r²SCAN run on grain-boundary diffusion of Co along the Σ11 (113)[1-10] symmetric tilt boundary of fcc Ir (remark: this method missed its lab check) finished: segregation energy referenced to the solute's lowest-energy site in bulk Ir (negative values favor segregation) = -0.12 eV